{"compound": "ordered Ge0.625Si0.375", "space_group": "P3m1, No. 156", "method": "PBEsol", "calculated Eg [eV]": 0.19}
{"compound": "SrCuSb", "space_group": "P6_3/mmc, No. 194", "system": "+1% uniaxial deformation along [0001]", "method": "r2SCAN", "calculated Eg [eV]": 0.00}
{"compound": "HfTi2Nb3C5N", "space_group": "Cm, No. 8", "system": "[001]–[010] shear strain: +6.75%", "method": "r2SCAN", "calculated Eg [eV]": 0.00}
{"compound": "ordered Hf0.25Ti0.75O2", "space_group": "Immm, No. 71", "method": "PBEsol", "calculated Eg [eV]": 1.89}
{"compound": "AgAlSSe", "space_group": "R3m, No. 160", "system": "(0001)-plane biaxial strain: -1.5%", "method": "HSEsol", "calculated Eg [eV]": 0.52}
{"compound": "Li2TaNbO6", "space_group": "R3, No. 146", "system": "R3 chemical order, 54% hetero-pairs", "method": "r2SCAN", "calculated Eg [eV]": 3.52}
{"compound": "ZrMoSi4", "space_group": "P2", "system": "-1.6% uniaxial strain along [001]", "method": "LDA", "calculated Eg [eV]": 0.00}
{"compound": "NbRuSi", "space_group": "F-43m, No. 216", "method": "PBEsol", "calculated Eg [eV]": 0.00, "experiment": "NbRuSi (TiFeSi type, oI36, Ima2): band gap 0 eV (a metal, no gap)"}